Simulation summary

## cubic perovskite LAO
DD-r2SCANH with spin-orbit coupling results
excess of the least direct gap over the band gap by DD-r2SCANH: 0.12 eV

## BeAl$_{2}$O$_{4}$ (beryllium aluminum oxide) (Fd$\bar{3}$m)
DD-r2SCANH results
excess of the least direct gap over the band gap by DD-r2SCANH: 0.00 eV